Simulation summary

Q: What does r²SCAN give for an O self-interstitial (O(i)) in LuCu2InO4 (space group P-3m1, no. 164)?
A: The binding energy of a single interstitial O atom is 1.03 eV, the relaxation volume of one O interstitial is -0.5 Å^3, the O-induced change in net cell magnetic moment (one atom added) is 2 μ_B and the unsigned volume change induced by one extra oxygen atom is 0.5 Å^3.

Q: What does r²SCAN give for O at an interstitial site (O(i)) in Hf8Ni9Sn8 (space group F-43m, no. 216)?
A: The binding energy of a single interstitial O atom is 1.75 eV, the relaxation volume of one O interstitial is 9.9 Å^3 and the O-induced change in net cell magnetic moment (one atom added) is 0.00 μ_B.